- bare Ru(0001) surface, tetrakis(dimethylamido)hafnium adsorbed on a full inhibitor layer of ethanol (bound by EtOH → C2H5O* + ½ H2; 5.7 per nm²), less one molecule per cell,, supercell area of 1.57 nm²: optB88-vdW//r2SCAN+rVV10 (remark: not checked against measurements; the inhibitors move aside, over an unknown barrier) molecular adsorption energy (negative if bound) -0.66 eV
- aqueous [Sc(NH3)(OH)(H2O)4]²⁺, octahedral, singlet: ωB97M-V/SMD//B3LYP-D4 with no outer waters Wiberg bond order from Sc to ammonia 0.35, Wiberg bond order from Sc to hydroxide 1.01, lowest Wiberg bond order from Sc to water 0.29, highest Wiberg bond order from Sc to water 0.36